First-principles data

crystal & symmetry & case & method & remark & result \\
\hline
bare Cu(100) surface & - & Si atom (bonded to 3 C and Cl) of intact adsorbed SiMe3Cl, at a coverage of 0.99/nm² & r2SCAN on r2SCAN+rVV10 geometries & - & Bader charge of Si (ground state) 2.80 e \\
clean NiSi(010) (Pnma setting, b the shortest axis) & - & surface Si atom (bonded to 4 Ni and Si, and to N of the adsorbate; 0.1 Å above the adsorbate-free surface's top heavy atom) beside intact adsorbed SiH3(NEt2), at a coverage of 0.89/nm² & r2SCAN on r2SCAN+rVV10 geometries & the thin slab distorts; the surface is metastable, as it has a lower form & Bader charge of Si (ground state) 0.78 e; Bader charge of Si (with the core hole, counting its charge) 0.03 e \\
OH-terminated Si(111) (one OH per surface Si atom) & - & surface Si atom (bonded to 3 Si, and to C of the adsorbate; 1.6 Å below the adsorbate-free surface's top heavy atom) beside reacted InMe3 (split into C2H7InO (with OH from the slab, with no bond to the surface) and CH3 (on Si)), at a coverage of 0.87/nm² & r2SCAN on r2SCAN+rVV10 geometries & an idealized termination; other products may be lower & Bader charge of Si (ground state) 0.79 e; Bader charge of Si (with the core hole, counting its charge) -0.74 e \\
α-Al₂O₃ & R3̄c & Ca-Si pair (Ca_Al–Si_Al), charge 0, atom: Si with 6 O at 1.81 to 1.83 Å, part of the defect & r2SCAN & - & Bader charge of Si (ground state) 3.21 e \\
bare 4H-polytype SiC(112̄0) & - & Si atom (bonded to 3 C and Cl) of intact adsorbed SiMe3Cl, at a coverage of 0.93/nm² & r2SCAN on r2SCAN+rVV10 geometries & at best metastable, as a reacted form is lower & Bader charge of Si (ground state) 2.77 e \\
clean InP(110) slab & - & Si atom (in Cl5Si2; bonded to 3 Cl and Si) of reacted Si2Cl6 (split into Cl5Si2 (on P) and Cl (on In)), at a coverage of 0.68/nm² & r2SCAN on r2SCAN+rVV10 geometries & other products may be lower & Bader charge of Si (ground state) 2.07 e; Bader charge of Si (with the core hole, counting its charge) 1.37 e; adsorbate's gain of Bader electrons with the core hole (which overstates the charge transfer) 0.32 \\
β-Si₃N₄ (0001) surface without adsorbates & - & surface Si atom (bonded to 3 N, and to Mo of the adsorbate; 0.1 Å below the adsorbate-free surface's top heavy atom) beside reacted Mo(CO)6 (split into C5MoO5 (on N and Si) and CO (on N and Si)), at a coverage of 0.67/nm² & r2SCAN on r2SCAN+rVV10 geometries & the surface is metastable, as it has a lower form; other products may be lower & Bader charge of Si (ground state) 2.05 e; Bader charge of Si (with the core hole, counting its charge) 1.86 e \\
α-cristobalite SiO₂(101) slab with a surface F density of 4.9 atoms/nm² & - & surface Si atom (bonded to F and 3 O, and to N of the adsorbate; 1.3 Å below the adsorbate-free surface's top heavy atom) beside intact adsorbed N2H4, at a coverage of 0.61/nm² & r2SCAN on r2SCAN+rVV10 geometries & - & Bader charge of Si (ground state) 3.24 e; Bader charge of Si (with the core hole, counting its charge) 3.43 e \\